Task: estimate the LAK on r²SCAN geometries result for an O atom (bonded to 4 In; 2.87 Å from the defect) at an O vacancy holding one H (charge +1; as H on metal; the missing O was bonded to 2 In and 1 Zn; nearest metals In at 2.0 Å, Zn at 2.1 Å, In at 2.1 Å, Ga at 3.5 Å and In at 3.5 Å) in non-crystalline In–Ga–Zn oxide with [In]:[Ga]:[Zn] = 4:2:3 (remark: such values missed their lab check; a learned potential made the glass).
Answer: ¹⁷O C_Q 2.31 MHz

Task: estimate the TASK result for a Si dangling bond (backed by three O) near the interface of SiO2 on Si(001) under 1.5% biaxial tension (a-SiO$_{2}$ side of interface 2, d = 3.6 Å) (remark: one site in one model; one charge is only metastable; the same calculation in HSE06 missed its lab check).
Answer: E$_{t}$ − E$_{v}$ (+1/0), Si -0.41 eV and E$_{t}$ − E$_{v}$ (0/-1), Si 1.63 eV

Q: What does r²SCAN+rVV10 give for free-standing h-BN monolayer with one B vacancy and one Rh adatom, at 6% biaxial tensile strain (as adsorbed) (remark: this method missed its lab check)?
A: The vertical distance from the sheet midplane is 0.79 Å.

Task: estimate the r²SCAN result for an O atom (bonded to 1 In, 1 Ga and 1 Zn; 3.21 Å from the defect) at interstitial H (charge +1; as a hydroxyl; nearest metals In at 2.6 Å, In at 2.6 Å, Ga at 2.8 Å, Zn at 3.4 Å and In at 3.5 Å) in low-density non-crystalline InGaZnO$_{4}$ (mass density 4.75 g/cm³) (remark: such values missed their lab check; a learned potential made the glass).
Answer: ¹⁷O C_Q 4.90 MHz and η$_{Q}$ 0.22

Task: estimate the scalar-relativistic MP2 result for the V–Pb pair (neutral atoms, isolated) (lowest state found, head-on (180° c.m. scattering), c.m. energies) (remark: not checked against measurements; lacks spin-orbit coupling, which matters here).
Answer: distance of closest approach at 1 eV 2.015 Å, distance of closest approach at 3 eV 1.900 Å, distance of closest approach at 30 eV 1.458 Å and distance of closest approach at 100 eV 1.157 Å

Task: estimate the CCSD(T)//PBE0-D3(BJ) result for the gas-phase reaction PMe2(NiPr2) → PMe2 + NiPr2 (remark: not checked against measurements).
Answer: DH_298 (bond dissociation enthalpy) 285.5 kJ mol⁻¹

Task: estimate the r²SCAN+rVV10 result for the reaction Ge-H* + SiHCl3 → Ge-Cl* + SiH2Cl2 on H-terminated Si$_{0.5}$Ge$_{0.5}$(100)-(2×1) (one H per dimer atom) (A = 1.22 nm² per cell) (remark: not checked against measurements; one random arrangement of the alloy).
Answer: final-state energy with products adsorbed, relative to reactants at infinite separation -0.06 eV, reaction energy including product desorption, relative to the separated reactants 0.18 eV and byproduct desorption energy, E$_{des}$ 0.24 eV

Q: What does HSE06 on r²SCAN+rVV10 geometries give for Sc/Nb co-doped orthorhombic Pbcn HfO$_{2}$ with 12.5% Sc and 12.5% Nb on the cation sites (fully relaxed Hf$_{24}$Sc$_{4}$Nb$_{4}$O$_{64}$ supercell, one special quasi-random structure) (remark: not checked against measurements)?
A: The computed band gap E$_{g}$ (counting any defect levels) is 5.1 eV.